Computed values

TiSiSe [P4/nmm] / DFT (r2SCAN) (remark: doubtful: it relaxed to a cell whose proportions differ from the given one's by over 8%) / lowest zone-center optical phonon frequency (negative if imaginary): 99.97 1/cm